TASK run on an S vacancy with added 2 F near the interface of amorphous SiO2 on monolayer MoS2, 1.5 Å into the monolayer MoS2 from interface 1 (remark: one site in one model; a nearby site is lower; a lower state of another sort isn't counted; the defect moves or rebonds away from this site; includes a wider rearrangement of the stack; the same calculation in HSE06 missed its lab check) finished: (0/-1) charge transition level above the VBM of monolayer MoS2 = 1.05 eV
r2SCAN+rVV10 run on H_i near the a-HfO2/1L-MoS2 interface, 5.9 Å into the amorphous HfO2 from interface 2, bonded to 1 O at charge +1, bonded to 2 Hf at charge -1 (remark: one site in one model; one charge is only metastable; not converged with the cell's size; the same calculation in HSE06 missed its lab check) finished: (+1/-1) charge transition level above the VBM of monolayer MoS2 = 2.86 eV
TASK run on an O dangling bond (backed by one Al) near the interface of amorphous Al2O3 on monolayer MoS2, 0.3 Å into the amorphous Al2O3 from interface 2 (remark: one site in one model; a metastable level in HSE06; a nearby site is lower; a lower state of another sort isn't counted; includes a wider rearrangement of the stack; the carrier is trapped on other atoms nearby; not converged with the cell's size; the same calculation in HSE06 missed its lab check) finished: (0/-1) charge transition level above the VBM of monolayer MoS2 = 1.15 eV